crystal & symmetry & system & functional & remark & result \\
\hline
Ag5InSn & P4/mmm & neutral tin antisite on the silver site (12-fold site), 28-atom cell & DFT-LDA & doubtful & average DOS within approximately ±0.4 eV of the Fermi level 0.339 states/eV per atom \\
Ba4GaGe7 & P-6m2 & - & r²SCAN+D3(BJ) & - & average DOS within approximately ±0.4 eV of the Fermi level 0.503 states/eV per atom \\
Fe5Co2Ni & Pm & - & DFT (PBEsol) & - & average DOS within approximately ±0.4 eV of the Fermi level 1.015 states/eV per atom; spin polarisation in the vicinity of the Fermi level -39.07 %; highest spin magnetic moment among all atomic sites 2.579 μ_B \\
Ti3VMn4 & P4/mmm & neutral manganese antisite on the vanadium site, 32-atom cell & TM & doubtful: the average over energy may be far from the value at the Fermi level itself, and can even change the other way & average DOS within approximately ±0.4 eV of the Fermi level 0.977 states/eV per atom \\
RhPtNiAl3 & P4mm & - & DFT (r2SCAN) & - & average DOS within approximately ±0.4 eV of the Fermi level 0.366 states/eV per atom \\
2H-silver & - & - & vdW-DF-cx & - & average DOS within approximately ±0.4 eV of the Fermi level 0.281 states/eV per atom \\
HfMoSb & I4/mmm & neutral hafnium antisite on the molybdenum site, 30-atom cell & r²SCAN-L & - & average DOS within approximately ±0.4 eV of the Fermi level 0.375 states/eV per atom \\
AgAl5 & P-3m1 & lead substituting for aluminum (site 1 of 3), 1 in 20 & DFT (PBEsol) & - & average DOS within approximately ±0.4 eV of the Fermi level 0.389 states/eV per atom \\
Ir4Ni5 & I4/mmm & - & hybrid DFT (HSE06) & - & average DOS within approximately ±0.4 eV of the Fermi level 0.894 states/eV per atom \\
TiNb3S6 & P6322 & N substituting for S, 1 in 24 & DFT (PBEsol) & - & average DOS within approximately ±0.4 eV of the Fermi level 0.306 states/eV per atom; spin polarisation in the vicinity of the Fermi level 57.33 %; total spin magnetic moment of the cell 3.056 μ_B; highest spin magnetic moment among all atomic sites 0.719 μ_B \\
Ca2Cu2PAs & P-6m2 & - & DFT (r2SCAN) & - & average DOS within approximately ±0.4 eV of the Fermi level 0.175 states/eV per atom \\
gamma-MoC & P-6m2 & Au substituting for Mo, 1 in 18 & DFT (PBEsol) & - & average DOS within approximately ±0.4 eV of the Fermi level 0.289 states/eV per atom \\
Ba8RhAu4 & R-3m & platinum substituting for gold (site 1 of 2), 1 in 8 & hybrid DFT (HSE06) & - & average DOS within approximately ±0.4 eV of the Fermi level 0.623 states/eV per atom \\
TiNbZn2 & P4/mmm & neutral interstitial carbon, 32-atom cell & TM & - & average DOS within approximately ±0.4 eV of the Fermi level 0.650 states/eV per atom \\
TaMo3Se7Te & Cm & neutral selenium vacancy (site 3 of 7), 24-atom cell & HSE12s & - & average DOS within approximately ±0.4 eV of the Fermi level 0.167 states/eV per atom \\
Ta3Nb2CrC6 & P3m1 & nickel substituting for chromium, 1 in 4 & AM05 & - & average DOS within approximately ±0.4 eV of the Fermi level 0.420 states/eV per atom; spin polarisation in the vicinity of the Fermi level 0.24 %; highest spin magnetic moment among all atomic sites 1.875 μ_B \\